Computed values

compound & symmetry & case & functional & remark & result & experiment \\
\hline
monoclinic La6Gd2O11 & Pm & (102)-oriented surface & r²SCAN & may be polar & surface formation energy 0.84 J m-2 & - \\
Ni2SbP & P212121 & - & r2SCAN+rVV10 & - & magnetic moment per atom 0.00 μB/atom & - \\
NaHf2O3(BO3) & Pc & - & r²SCAN & - & volume per atom 10.8 Å^3/atom & - \\
Y2NbS5 & P-1 & - & r2SCAN+rVV10 & - & mass density 4.32 g/cc; energy relative to the most stable decomposition products 76 meV atom⁻¹; E_coh 5.76 eV/atom & - \\
In5AlO4 & R-3m & - & r²SCAN & - & formation energy from the elements -1.56 eV/atom & - \\
half-Heusler LiMgSb & F-43m & - & HSE06 & - & calculated smallest valence-to-conduction band separation at the same k-point 2.51 eV & - \\
triclinic Ba2CaRuSb3 & P1 & compare: mixture & PBEsol against the same mixture relaxed again & - & PBEsol decomposition energy ΔE_decomp (compound minus competing-phase mixture) 72 meV atom⁻¹ & - \\
triclinic MgAuScSiS4 & P-1 & - & r2SCAN+rVV10 & - & formation energy from the elements -1.24 eV/atom & - \\
monoclinic Cu3Zn2O5 & P2 & - & r²SCAN & - & magnetic moment per atom 0.03 μB/atom & - \\
tetragonal Ti3N & P42/mnm & - & r²SCAN & - & mass density 4.71 g/cc; E_coh 5.80 eV/atom; DOS at EF 0.223 per eV per atom & - \\
rhombohedral scandium(III) oxide & R-3c & - & r2SCAN+U & - & formation energy from the elements -3.91 eV/atom & Sc2O3 (cubic, Ia-3): formation enthalpy -3.955 eV/atom (298 K) \\
Co5Ga8 & Pm-3m & - & r²SCAN & - & bulk elastic modulus 127 GPa & - \\
orthorhombic Lu2CuFeO5 & Pmn21 & - & r2SCAN+U & - & modulus of rigidity (G) 46 GPa; tensile modulus 126 GPa & - \\
triclinic Ba3HfSe5 & P-1 & - & r²SCAN & - & volume per atom 31.8 Å^3/atom & - \\
tetragonal Ti5Fe3C & P4/mmm & - & PBEsol & - & modulus of rigidity (G) 98 GPa; tensile modulus 254 GPa & - \\
trigonal FeNbTe2 & P3m1 & - & r²SCAN & - & calculated E_gap 0.00 eV & - \\
Ca2YSe & P4/nmm & - & r²SCAN & - & volume per atom 33.9 Å^3/atom & - \\
monoclinic Au2O3Se3S & P21 & - & r2SCAN+rVV10 & - & magnetic moment per atom 0.00 μB/atom & - \\
tetragonal Rh2FeAl & P4/mmm & - & the RPA on formation and cohesion (on r2SCAN's orbitals) & - & RPA cohesive energy 5.36 eV/atom; RPA formation energy -0.67 eV/atom & - \\
monoclinic Hf5NbC6 & C2/m & - & linear response in r2SCAN & - & EPC constant λ calculated with r2SCAN 0.34 & - \\
Ag4ZnS3 & R-3m & - & r2SCAN+rVV10 & - & formation energy from the elements -0.11 eV/atom & - \\
trigonal Al6Ta2WO9 & P321 & - & r²SCAN & - & formation energy from the elements -2.73 eV/atom & - \\
orthorhombic Na5Ni5Al8O24 & Amm2 & - & r²SCAN & - & bulk elastic modulus 103 GPa & - \\
TiRuTeO7 & P21/c & - & r²SCAN & - & max. atomic moment 0.90 Bohr magnetons; μ0M 0.00 T; E(lowest non-FM order) − E(FM) -175 meV per magnetic atom & - \\